{"compound": "gaseous GaMe(NMe2)2", "method": "PBE0-D3(BJ)", "Ga-C distance (centre to ligand) [Å]": 1.949, "Ga-N distance (centre to ligand) [Å]": 1.822, "intrinsic atomic orbital charge on the central Ga [e]": 0.91, "Bader charge on the central Ga [e]": 1.52}
{"compound": "gaseous GaMe3(PMe3)", "system": "name: trimethyl(trimethylphosphine)gallium", "method": "ωB97X-D3(BJ)", "Ga-C distance (center to ligand) [Å]": 2.000, "Ga-P distance [Å]": 2.449, "C-Ga-C angle [degrees]": 117, "C-Ga-P angle [degrees]": 100}
{"compound": "gaseous GaMe2Br", "system": "name: bromodimethylgallium", "method": "ωB97X-D3(BJ)", "Ga-C distance (center to ligand) [Å]": 1.953, "Ga-Br distance [Å]": 2.310, "Br-Ga-C angle [degrees]": 114, "C-Ga-C angle [degrees]": 133}
{"compound": "Ga(CH3)3 + HCOOH → Ga(HCOO)(CH3)2 + CH4 protolysis transition state in the gas phase", "system": "on the singlet surface", "method": "ωB97X-D3(BJ)", "Ga-C distance (breaking bond) [Å]": 2.16, "Ga-C Mayer bond order (breaking bond)": 0.60, "H-O distance (breaking bond) [Å]": 1.21, "H-O Mayer bond order (breaking bond)": 0.49, "Ga-O distance (forming bond) [Å]": 2.02, "Ga-O Mayer bond order (forming bond)": 0.50}
{"compound": "gaseous GaMe(NMe2)⁻", "system": "singlet, anion of: (dimethylamido)(methyl)gallium", "method": "ωB97X-D3(BJ)", "Ga-C distance (center to ligand) [Å]": 2.095, "Ga-N distance [Å]": 1.954, "C-Ga-N angle [degrees]": 98}
{"compound": "gaseous GaMe(SiMe3)", "system": "name: methyl(trimethylsilyl)gallium", "method": "ωB97X-D3(BJ)", "Ga-C distance (center to ligand) [Å]": 1.991, "Ga-Si distance [Å]": 2.432, "C-Ga-Si angle [degrees]": 122}
{"compound": "gaseous GaMe2(Me-amd)", "system": "name: (N,N'-dimethylacetamidinato)dimethylgallium", "method": "ωB97X-D3(BJ)", "Ga-C distance (center to ligand) [Å]": 1.972, "Ga-N distance (center to ligand) [Å]": 2.029, "C-Ga-C angle [degrees]": 125, "C-Ga-N angle [degrees]": 113, "N-Ga-N angle [degrees]": 65}
{"compound": "gaseous GaMe(vinyl)⁻", "system": "singlet, anion of: methyl(vinyl)gallium", "method": "ωB97X-D3(BJ)", "Ga-C distance (center to ligand) [Å]": 2.091, "C-Ga-C angle [degrees]": 95}
{"compound": "gaseous GaMe2(OCH2CF3)", "method": "PBE0-D3(BJ)", "Ga-C distance (centre to ligand) [Å]": 1.948, "Ga-O distance (centre to ligand) [Å]": 1.812, "intrinsic atomic orbital charge on the central Ga [e]": 1.04, "Bader charge on the central Ga [e]": 1.47}
{"compound": "gaseous GaMe(NH3)", "system": "name: ammine(methyl)gallium", "method": "ωB97X-D3(BJ)", "Ga-C distance [Å]": 2.056, "Ga-N distance [Å]": 2.510, "C-Ga-N angle [degrees]": 84}
{"compound": "the transition state of the gas-phase protolysis Ga(C2H5)3 + HCOOH → Ga(C2H5)2(HCOO) + C2H6", "system": "singlet path", "method": "ωB97X-D3(BJ)", "Ga-C distance (breaking bond) [Å]": 2.16, "Ga-C Mayer bond order (breaking bond)": 0.60, "H-O distance (breaking bond) [Å]": 1.19, "H-O Mayer bond order (breaking bond)": 0.51, "Ga-O distance (forming bond) [Å]": 2.03, "Ga-O Mayer bond order (forming bond)": 0.48}
{"compound": "gaseous GaEt2", "method": "PBE0-D3(BJ)", "Ga-C distance (centre to ligand) [Å]": 2.000, "intrinsic atomic orbital charge on the central Ga [e]": 0.54, "Bader charge on the central Ga [e]": 0.78}